Within r²SCAN+rVV10, Ti₃Ge (110) [I4̄] on top of Pd₂Si (112̄1) [P6̄2m] is found to have a work of separation per unit area of 3.10 J m-2, a minimum atom–atom distance between film and substrate of 2.51 angstrom and a work function of Ti₃Ge minus that of Pd₂Si of -1.51 eV.
Within r²SCAN+rVV10, the tugarinovite-structured WO₂ (111)/Ag (111) interface is found to have an interface separation energy of 1.24 J m-2, a W_adh (upper limit 2 × metal surface energy) of 1.24 J m-2, a θ_c of 90 ° and an interlayer distance at the interface of 2.19 angstrom.
Within r²SCAN+rVV10, Pbcn MgTe2O5(110) on I4/mmm Ba2ZrO4(110) is found to have a work of separation per unit area of 1.12 J m-2, a minimum atom–atom distance between film and substrate of 2.03 angstrom and an interface dipole (ID) of 1.25 eV.
Within r²SCAN+rVV10, Co₂MnSn (100) [Fm3̄m] on top of KHoS₂ (101̄4) [R3̄m] (remark: this method failed a lab check: work of separation) is found to have a work of separation per unit area of 1.24 J m-2.
Within r²SCAN+rVV10, P2/c InNbO4(110) on P3121 Se(10-10) is found to have a work of separation per unit area of 0.41 J m-2, a minimum atom–atom distance between film and substrate of 2.79 angstrom and an interface dipole (ID) of 0.60 eV.
the rhombohedral oxyfluoride-structured YOF (0001)/Pt (111) interface was studied in r²SCAN+rVV10 (remark: this method failed a lab check: a work of adhesion's change between two substrates), where its interface separation energy equals 0.54 J m-2, its W_adh (upper limit 2 × metal surface energy) equals 0.54 J m-2 and its θ_c equals 138 °.
Within r²SCAN+rVV10, WSe₂ (0001) [P6₃/mmc] on top of ZnCN₂ (110) [I4̄2d] is found to have a work of separation per unit area of 0.30 J m-2, a minimum atom–atom distance between film and substrate of 3.15 angstrom and an interface dipole (ID) of -0.05 eV.
NiAs (101̄0) [P6₃/mmc] on top of PtGe₂ (110) [Pnnm] was studied in r²SCAN+rVV10, where its work of separation per unit area equals 1.48 J m-2, its minimum atom–atom distance between film and substrate equals 2.30 angstrom and its work function of NiAs minus that of PtGe₂ equals 0.70 eV.